{"compound": "CuP3Se2S6", "space_group": "P21212", "method": "r2SCAN", "modulus of rigidity (G) [GPa]": 15, "Young's modulus E [GPa]": 37}
{"compound": "tetragonal Co2CuInNiTi2Zn", "space_group": "P4/nmm, no. 129", "method": "r2SCAN", "modulus of rigidity (G) [GPa]": 72, "Young's modulus E [GPa]": 186}
{"compound": "rhombohedral C3Hf4N2Ta2", "space_group": "R-3m, no. 166", "method": "r2SCAN", "modulus of rigidity (G) [GPa]": 179, "Young's modulus E [GPa]": 439}
{"compound": "hexagonal Fe2O3", "space_group": "P-6m2, no. 187", "method": "r2SCAN+U", "modulus of rigidity (G) [GPa]": 21, "Young's modulus E [GPa]": 59, "lab value": "Fe2O3 (hematite, R-3c): Young's modulus = 200 GPa (approximate); Fe2O3 (trigonal, R-3c): shear modulus = 93 GPa (293 K, polycrystal average from single-crystal data)"}
{"compound": "LaZnPO", "space_group": "P4/nmm", "method": "r2SCAN", "modulus of rigidity (G) [GPa]": 45, "Young's modulus E [GPa]": 113}
{"compound": "orthorhombic Cr3NbSi3Ti2", "space_group": "Amm2, no. 38", "method": "r2SCAN", "modulus of rigidity (G) [GPa]": 107, "Young's modulus E [GPa]": 259}
{"compound": "CuFeRh2O5", "space_group": "P63/mmc", "method": "r2SCAN+U+rVV10", "modulus of rigidity (G) [GPa]": 54, "Young's modulus E [GPa]": 150}
{"compound": "rhombohedral Ba3Bi2", "space_group": "R-3c, no. 167", "method": "r2SCAN+rVV10", "modulus of rigidity (G) [GPa]": 6.1, "Young's modulus E [GPa]": 16.6}
{"compound": "Hf2SBr2", "space_group": "P63/mmc", "method": "r2SCAN+D4", "modulus of rigidity (G) [GPa]": 25, "Young's modulus E [GPa]": 63}
{"compound": "Pa2GeS", "space_group": "P4/mmm", "method": "r2SCAN", "modulus of rigidity (G) [GPa]": 64}
{"compound": "orthorhombic AlAs3CdTh5", "space_group": "Amm2, no. 38", "method": "r2SCAN", "modulus of rigidity (G) [GPa]": 40, "Young's modulus E [GPa]": 105}
{"compound": "triclinic BaBi3Fe5K2MnO15", "space_group": "P-1, no. 2", "method": "r2SCAN", "modulus of rigidity (G) [GPa]": 30, "Young's modulus E [GPa]": 79}